Calculated properties

Hf4BN3 (space group Pm-3m) by DFT (r2SCAN) => formation energy from the elements -1.69 eV per atom
rhombohedral La₃TbO₆ (space group R3̄, #148) by hybrid DFT (HSE06) (remark: 4f levels left out) => calculated Eg^dir 5.31 eV
wurtzite MgTe by DFT (r2SCAN) => r2SCAN-BTE phonon thermal conductivity at 300 K, maximised over all directions 18.24 W/m·K
brownmillerite Sr₂In₂O₅ (space group Ima2, #46) by DFT (r2SCAN) => c-axis κ_lat at 300 K from first-principles Boltzmann transport (r²SCAN) 2.60 W/m·K